clean Si(100)-p(2×2) (buckled dimers) + 13.5 F/nm², one impact of a neutral 15 eV Ar atom, perpendicular incidence, path 0.72 Å from F lying 1.0 Å above the top and 1.81 Å from Si lying 0.2 Å below the top, slab temperature 0 K, at the time of largest force on the projectile by RPBE on r2SCAN geometries (remark: not checked against measurements; one trajectory, not a mean) => potential energy change ΔE_pot from the resting slab and far-off projectile 6.05 eV
rearranged form of amorphous SiO2 with F, one impact of a neutral 25 eV Xe atom, incident along the normal, on a line that passes 0.56 Å from F 1.4 Å below the top and 0.92 Å from Si 2.3 Å below the top, slab at 0 K, at the moment of the greatest force on the projectile by r²SCAN (remark: not checked against measurements; one trajectory, not a mean; a learned potential made the glass) => potential energy change ΔE_pot from the resting slab and far-off projectile 4.48 eV